DFT results

With DFT-r2SCAN, we obtain for Ta2CrRu5B2 (P4/mbm, tetragonal) (remark: metallic, and in good metals electrons carry most of the heat) a bulk-to-shear modulus ratio of 1.80, a longitudinal speed of sound of 6.35 km/s, a transverse elastic wave velocity vt of 3.59 km/s, an average elastic wave velocity vm of 3.99 km/s, a Debye temperature of 509 K and a minimum phonon thermal conductivity of 1.4 W/(m·K).
Calculations on CoRhF6 (C2) with r2SCAN+U yield a bulk-to-shear modulus ratio of 1.90, a longitudinal speed of sound of 4.94 km/s, a transverse elastic wave velocity vt of 2.75 km/s, an average elastic wave velocity vm of 3.06 km/s, a Debye temperature of 400 K and a minimum phonon thermal conductivity of 1.1 W/(m·K).
With DFT-r2SCAN, we obtain for UB2C (R-3m) (remark: metallic, and in good metals electrons carry most of the heat) a bulk-to-shear modulus ratio of 1.25, a longitudinal speed of sound of 6.09 km/s, a transverse elastic wave velocity vt of 3.79 km/s, an average elastic wave velocity vm of 4.18 km/s, a Debye temperature of 554 K and a minimum phonon thermal conductivity of 1.5 W/(m·K).
With DFT-r2SCAN, we obtain for Mg(IO3)2 (P21) a bulk-to-shear modulus ratio of 1.44, a longitudinal speed of sound of 3.75 km/s, a transverse elastic wave velocity vt of 2.25 km/s, an average elastic wave velocity vm of 2.49 km/s, a Debye temperature of 301 K and a minimum phonon thermal conductivity of 0.76 W/(m·K).
Calculations on KCO2N3 (P21/c, monoclinic) with DFT-r2SCAN yield a bulk-to-shear modulus ratio of 2.02, a longitudinal speed of sound of 3.71 km/s, a transverse elastic wave velocity vt of 2.03 km/s, an average elastic wave velocity vm of 2.26 km/s, a Debye temperature of 275 K and a minimum phonon thermal conductivity of 0.72 W/(m·K).
With DFT-r2SCAN, we obtain for Cu2ZrTeSeS (C2/m, monoclinic) a bulk-to-shear modulus ratio of 2.03, a longitudinal speed of sound of 3.54 km/s, a transverse elastic wave velocity vt of 1.93 km/s, an average elastic wave velocity vm of 2.15 km/s, a Debye temperature of 225 K and a minimum phonon thermal conductivity of 0.51 W/(m·K).
Calculations on Sc3AgGa2 (P4/mmm, tetragonal) with DFT-r2SCAN (remark: metallic, and in good metals electrons carry most of the heat) yield a bulk-to-shear modulus ratio of 3.14, a longitudinal speed of sound of 4.70 km/s, a transverse elastic wave velocity vt of 2.22 km/s, an average elastic wave velocity vm of 2.50 km/s, a Debye temperature of 278 K and a minimum phonon thermal conductivity of 0.71 W/(m·K).
With r2SCAN+U, we obtain for CaMoF5 (P21/c) a bulk-to-shear modulus ratio of 1.91, a longitudinal speed of sound of 4.48 km/s, a transverse elastic wave velocity vt of 2.49 km/s, an average elastic wave velocity vm of 2.77 km/s, a Debye temperature of 331 K and a minimum phonon thermal conductivity of 0.85 W/(m·K).
Calculations on LaRhP (P63/mmc, hexagonal) with DFT-r2SCAN (remark: metallic, and in good metals electrons carry most of the heat) yield a bulk-to-shear modulus ratio of 3.32, a longitudinal speed of sound of 4.80 km/s, a transverse elastic wave velocity vt of 2.23 km/s, an average elastic wave velocity vm of 2.51 km/s, a Debye temperature of 272 K and a minimum phonon thermal conductivity of 0.68 W/(m·K).
Calculations on La2SnO5 (Pbam) with DFT-r2SCAN yield a bulk-to-shear modulus ratio of 2.32, a longitudinal speed of sound of 5.90 km/s, a transverse elastic wave velocity vt of 3.09 km/s, an average elastic wave velocity vm of 3.45 km/s, a Debye temperature of 430 K and a minimum phonon thermal conductivity of 1.2 W/(m·K).
With DFT-r2SCAN, we obtain for Y5As4S (I4/m, tetragonal) (remark: metallic, and in good metals electrons carry most of the heat) a bulk-to-shear modulus ratio of 1.43, a longitudinal speed of sound of 5.52 km/s, a transverse elastic wave velocity vt of 3.32 km/s, an average elastic wave velocity vm of 3.67 km/s, a Debye temperature of 379 K and a minimum phonon thermal conductivity of 0.81 W/(m·K).
With DFT-r2SCAN, we obtain for Mg2Ir2Si3 (C2/m) (remark: metallic, and in good metals electrons carry most of the heat) a bulk-to-shear modulus ratio of 1.91, a longitudinal speed of sound of 5.56 km/s, a transverse elastic wave velocity vt of 3.08 km/s, an average elastic wave velocity vm of 3.43 km/s, a Debye temperature of 410 K and a minimum phonon thermal conductivity of 1.0 W/(m·K).
Calculations on La2CoPdO6 (R-3, rhombohedral) with r2SCAN+U yield a bulk-to-shear modulus ratio of 2.66, a longitudinal speed of sound of 5.90 km/s, a transverse elastic wave velocity vt of 2.95 km/s, an average elastic wave velocity vm of 3.31 km/s, a Debye temperature of 427 K and a minimum phonon thermal conductivity of 1.2 W/(m·K).
Calculations on La2MgGeN (P4/mmm, tetragonal) with DFT-r2SCAN (remark: metallic, and in good metals electrons carry most of the heat) yield a bulk-to-shear modulus ratio of 1.61, a longitudinal speed of sound of 5.00 km/s, a transverse elastic wave velocity vt of 2.92 km/s, an average elastic wave velocity vm of 3.23 km/s, a Debye temperature of 342 K and a minimum phonon thermal conductivity of 0.76 W/(m·K).
With r2SCAN+rVV10, we obtain for PS2F (Pnna, orthorhombic) a bulk-to-shear modulus ratio of 1.94, a longitudinal speed of sound of 3.67 km/s, a transverse elastic wave velocity vt of 2.03 km/s, an average elastic wave velocity vm of 2.26 km/s, a Debye temperature of 243 K and a minimum phonon thermal conductivity of 0.56 W/(m·K).
With DFT-r2SCAN, we obtain for Mg2B2O5 (P-1) a bulk-to-shear modulus ratio of 1.94, a longitudinal speed of sound of 8.62 km/s, a transverse elastic wave velocity vt of 4.77 km/s, an average elastic wave velocity vm of 5.31 km/s, a Debye temperature of 747 K and a minimum phonon thermal conductivity of 2.3 W/(m·K).
Calculations on Ca2MgPd3 (R-3m, rhombohedral) with DFT-r2SCAN (remark: metallic, and in good metals electrons carry most of the heat) yield a bulk-to-shear modulus ratio of 2.56, a longitudinal speed of sound of 4.45 km/s, a transverse elastic wave velocity vt of 2.26 km/s, an average elastic wave velocity vm of 2.53 km/s, a Debye temperature of 279 K and a minimum phonon thermal conductivity of 0.68 W/(m·K).
Calculations on YZrBi (P4/nmm, tetragonal) with r2SCAN+rVV10 (remark: metallic, and in good metals electrons carry most of the heat) yield a bulk-to-shear modulus ratio of 2.09, a longitudinal speed of sound of 4.02 km/s, a transverse elastic wave velocity vt of 2.17 km/s, an average elastic wave velocity vm of 2.42 km/s, a Debye temperature of 242 K and a minimum phonon thermal conductivity of 0.53 W/(m·K).
With DFT-r2SCAN, we obtain for MnAu7 (I4/mmm, tetragonal) (remark: metallic, and in good metals electrons carry most of the heat) a bulk-to-shear modulus ratio of 5.44, a longitudinal speed of sound of 3.26 km/s, a transverse elastic wave velocity vt of 1.25 km/s, an average elastic wave velocity vm of 1.42 km/s, a Debye temperature of 164 K and a minimum phonon thermal conductivity of 0.48 W/(m·K).
With r2SCAN+rVV10, we obtain for Na2Pt(OH)6 (P-3, trigonal) a bulk-to-shear modulus ratio of 1.67, a longitudinal speed of sound of 3.99 km/s, a transverse elastic wave velocity vt of 2.30 km/s, an average elastic wave velocity vm of 2.56 km/s, a Debye temperature of 370 K and a minimum phonon thermal conductivity of 1.1 W/(m·K).
With DFT-r2SCAN, we obtain for Ca2Pt6AlB (R-3m, rhombohedral) (remark: metallic, and in good metals electrons carry most of the heat) a bulk-to-shear modulus ratio of 2.55, a longitudinal speed of sound of 4.29 km/s, a transverse elastic wave velocity vt of 2.18 km/s, an average elastic wave velocity vm of 2.44 km/s, a Debye temperature of 279 K and a minimum phonon thermal conductivity of 0.71 W/(m·K).
Calculations on YMg3Zn8 (R3m, rhombohedral) with DFT-r2SCAN (remark: metallic, and in good metals electrons carry most of the heat) yield a bulk-to-shear modulus ratio of 1.81, a longitudinal speed of sound of 4.80 km/s, a transverse elastic wave velocity vt of 2.71 km/s, an average elastic wave velocity vm of 3.01 km/s, a Debye temperature of 350 K and a minimum phonon thermal conductivity of 0.86 W/(m·K).
With DFT-r2SCAN, we obtain for BaFe2In9 (P6/mmm, hexagonal) (remark: metallic, and in good metals electrons carry most of the heat) a bulk-to-shear modulus ratio of 1.80, a longitudinal speed of sound of 3.40 km/s, a transverse elastic wave velocity vt of 1.92 km/s, an average elastic wave velocity vm of 2.14 km/s, a Debye temperature of 219 K and a minimum phonon thermal conductivity of 0.48 W/(m·K).
Calculations on elpasolite-type K2NaGaF6 with DFT-r2SCAN yield a bulk-to-shear modulus ratio of 1.69, a longitudinal speed of sound of 5.25 km/s, a transverse elastic wave velocity vt of 3.02 km/s, an average elastic wave velocity vm of 3.35 km/s, a Debye temperature of 416 K and a minimum phonon thermal conductivity of 1.1 W/(m·K).